Computed values

At the r²SCAN level, MoFe6Al5 (Cmmm) shows a DOS at the Fermi level of 0.55 per eV per atom.
According to r²SCAN, the 121Sb Mössbauer spectrum of SrBiMnSbO6 (Pc) has an antimony isomer shift referenced to InSb of 7.46 mm/s, a Mössbauer quadrupole coupling of antimony of 2.21 mm/s, an antimony electric field gradient (Vzz) of -5.03 ×10²¹ V/m² and an asymmetry parameter of the electric field gradient at Sb of 0.34.